Calculated properties

Calculations on gaseous SeCl(NiPr2)⁺ (doublet, cation of: chloro(diisopropylamido)selenium) with ωB97X-D3(BJ) (remark: the ion is at best metastable) yield a Se-Cl distance of 2.106 Å, a Se-N distance of 1.772 Å and a Cl-Se-N angle of 102 degrees. With DD-PBE0, we obtain for O-site N in amorphous Ga-Zn mixed oxide ([Ga]:[Zn] = 2:1) (E$_F$ − E$_{CBM}$ = 0, vs. ½N$_2$ and ½O$_2$) (remark: a learned potential made the glass; not checked against measurements, and a related check on crystals missed) a standard deviation over sites of the formation energy (charge +1) of 0.35 eV and a standard deviation over sites of the formation energy (charge -1) of 0.36 eV. Calculations on the reaction O-Si(SiCl3)Cl2* + H2O2 → O-Si(SiCl3)Cl(OOH)* + HCl (co-reactant's ligand exchange; following O-H* + Si2Cl6 → O-Si(SiCl3)Cl2* + HCl; the grafted Si is bonded to one O of the surface; SiCl3 = trichlorosilyl) on α-cristobalite SiO2(101) with 4.9 single silanols per nm² (1.63 nm² cell) with RPBE//r2SCAN+rVV10 (remark: r2SCAN+rVV10 missed its lab check on barriers) yield an activation barrier (from the adsorbed state) of 0.83 eV, a transition-state energy (relative to the separated reactants) of 0.86 eV, a reverse barrier (from the adsorbed products) of 0.85 eV and an overall barrier (largest rise from any state to a later one, desorption included) of 0.86 eV. Calculations on the elementary step HCOOH* + Cl* ⟶ HCOO* + HCl* on Cl-precovered Ru(0001) at 5.9 Cl per nm² (in-plane cell area 1.02 nm²) with optB88-vdW//rev-vdW-DF2 (remark: the same calculation in rev-vdW-DF2 missed its lab check on clean surfaces' barriers; the saddle is mainly another motion than the bond's breaking) yield an activation barrier from the separately adsorbed reactants of 0.87 eV, a reverse activation barrier from the separately adsorbed products of 0.59 eV and an energy of the transition state less that on the clean surface, both relative to the gas of 0.44 eV. Calculations on the gas-phase reaction Ta(CH$_3$O)$_5$ + HI → Ta(CH$_3$O)$_4$I + CH$_3$OH with ωB97M-V//ωB97X-D3(BJ) yield a Eckart tunneling factor at the highest transition state (100 °C) of 1, a Eckart tunneling factor at the highest transition state (200 °C) of 1, a Eckart tunneling factor at the highest transition state (300 °C) of 1 and a Eckart tunneling factor at the highest transition state (400 °C) of 1. With HSE06 ΔSCF, we obtain for an Al atom (bonded to 2 O at 1.78 to 1.84 Å, 1 C at 2.00 Å and 1 Al at 2.49 Å; 2.0 Å from the defect's centre; 1.1 Å into the amorphous Al2O3 from the interface at the C face (000-1) of 4H-SiC) at an O vacancy (charge -2; 1.8 Å into the amorphous Al2O3 from the interface at the C face (000-1) of 4H-SiC) in a stack of Al$_2$O$_3$ on (0001)-oriented SiC (4H polytype) (remark: atoms' shifts narrowly missed their lab check; one small model of the interface; the frozen core made Al's shifts 12% off in test molecules) a core-level Al 2p binding-energy shift (relative to the same atom without the defect) of -2.50 eV. With PBE0-D3(BJ) on r2SCAN+rVV10 geometries, we obtain for the reaction Zn-O + H2 → Zn-H + H-O of one molecule with one Zn-O bond in a-ZnSnO$_3$ (attack at the Zn of one ZnO4 unit, on a typical 1.99 Å bond whose leaving O is shared by 4 Zn at 90°, 109° and 113° to it) (remark: barely checked against measurements; a learned potential made the glass; other bonds change too; probably about 0.2 eV too low, to judge by coupled cluster on molecules; the search is unsure in glasses with a metal; reducing the cations instead may be far more favourable; a higher saddle may lie on the way) a transition-state energy (relative to the free gas and the empty glass) of 1.79 eV. Calculations on the reaction Al(OH)2* + F* → Al vacancy + AlF(OH)2(g) at a top Al atom (originally bonded to 6 F) on sixfold-coordinated site on the α-AlF$_3$ (01-12) surface (surface area of 1.92 nm² per cell) with rev-vdW-DF2//r2SCAN+rVV10 (remark: not checked against measurements) yield a desorption energy of the etch product of 5.57 eV. With PBEsol on r2SCAN geometries, we obtain for Bi migration by the vacancy mechanism in Ru2Al3 (space group I4/mmm) (starting from Bi on Ru's site and a vacancy of Ru, whose lowest pair has Bi moved to Al's site) (remark: the same calculation in r2SCAN missed its lab check; an upper bound) an activation energy of diffusion at a fixed vacancy concentration of 2.85 eV. Calculations on interstitial O next to interstitial O in alpha-Al2O3 (space group R-3c) (charge +2, C1 symmetry, local vibrational mode: the 2nd highest of 2, mainly a stretch of O-O) with r2SCAN meta-GGA (remark: its lab check passed, but had no case like this) yield an isotope shift of the harmonic wavenumber (¹⁸O in place of ¹⁶O at both of the defect's O) of -30.7 cm-1 and an isotope shift of the harmonic wavenumber (¹⁸O in place of ¹⁶O at an O 1.38 Å from the defect's O) of -28.8 cm-1. With DD-PBE0 on r2SCAN geometries, we obtain for an Ir atom dissolved interstitially in amorphous ZrO$_2$ (charge q = +3, E$_F$ − E$_{VBM}$ = E$_g$/2, mean of the per-cell minimum-energy sites) (remark: not checked against measurements; a learned potential made the glass) a solution energy (against a free Ir atom) of -4.74 eV. Calculations on BAs:Se (F-43m, N_Se = 5.7×10²⁰ cm⁻³, 1.56% of As sites) (neutral dopants arranged periodically, fixed undoped r2SCAN cell, without spin-orbit interaction) with r2SCAN meta-GGA (remark: not checked against measurements) yield a Fermi level above the conduction band edge (undoped host with as many electrons in jellium) of 0.199 eV.